Q: What does DFT-r2SCAN give for the (210) surface plane of LuCaSi2 (#11)?
A: The E_surf is 0.93 J m⁻².

Task: estimate the r2SCAN+rVV10 result for the (001) surface plane of Sc4Cs2S5 (#2).
Answer: E_surf 0.07 J m⁻²